DFT results

amorphous InGaZnO$_{4}$, O atom (bonded to 1 In, 1 Ga and 1 Zn at 1.82 to 2.05 Å), defect-free, quenched sample 5; LAK on r2SCAN geometries (remark: such values missed their lab check; a learned potential made the glass); ¹⁷O QCC (C_Q): 4.39 MHz